HSE06 predicts that a Ca dopant on a K site (CaK) in KMgP (Cmme, orthorhombic) (biaxially strained by -4.5% in the ordered crystal's own (110) plane, 1 out of 8) has a theoretical largest E<sub>g</sub> near the Fermi energy of 2.332 eV and a theoretical HOMO-LUMO gap of 0.000 eV.
PBE gives EuSe<sub>4</sub>Y<sub>2</sub> (I-42d, tetragonal) a cell length a of 8.847 Å and a c lattice constant of 8.792 Å.
HSE06@PBE gives Al<sub>3</sub>AsP<sub>2</sub>(100) surface (I-4m2, tetragonal) (film thickness 7.9 Å) a theoretical band gap of 2.01 eV.
PET-OMAD-S+D3(BJ) (machine-learned potential) predicts that a neutral S-on-Se antisite (site 3 of 3) in W2SSe3 (P3m1) (24-atom cell, from the pure elements) has an E<sub>f</sub> of -0.66 eV.
PBEsol0 predicts that B20 cobalt monosilicide has a theoretical HOMO-LUMO gap of 0.000 eV.
r2SCAN+D3(BJ) predicts that HfS<sub>2</sub>Se<sub>4</sub>Sn<sub>2</sub> (Cm, monoclinic) has an average bond length from Sn to its 6 closest atoms of 2.653 Å and an average bond length from Hf to its 6 closest atoms of 2.656 Å.
PBEsol predicts that ordered Si<sub>0.75</sub>Ge<sub>0.25</sub>(010) surface (Cc, monoclinic) (H-capped slab of thickness 13.4 Å) has an E<sub>surf</sub> with the bulk solid and H<sub>2</sub> molecules as reference states of 0.198 J m-2.
r2SCAN+D3(BJ) gives rhombohedral tetraaluminium tricarbide a theoretical largest E<sub>g</sub> near the Fermi energy of 1.719 eV and a theoretical HOMO-LUMO gap of 1.719 eV. When it is measured, the band gap is 2.0 eV (approximate value).
PBEsol gives ordered Mg<sub>0.25</sub>Cd<sub>0.5</sub>Zn<sub>0.25</sub>S(010) surface (Cm, monoclinic) (film thickness 8.0 Å) a conduction band minimum below the vacuum level of 3.94 eV.
PBE predicts that AgLaO<sub>2</sub>(11-20) surface (P6<sub>3</sub>/mmc, hexagonal) (film thickness 5.8 Å) has a conduction band minimum below the vacuum level of 1.84 eV.
r2SCAN+SOC gives a Co dopant on a Rh site (CoRh) (next to 6 Al and 3 Th) in AlRhTh (P31m, trigonal) (1 in every 9 substituted) a D(E) averaged from about 0.4 eV below to about 0.4 eV above E<sub>F</sub> of 0.605 states/eV per atom.
r2SCAN+SOC predicts that ordered TiSi<sub>0.75</sub>Ge<sub>0.25</sub> (Fmmm, orthorhombic) has a D(E) averaged from about 0.4 eV below to about 0.4 eV above E<sub>F</sub> of 0.560 states/eV per atom.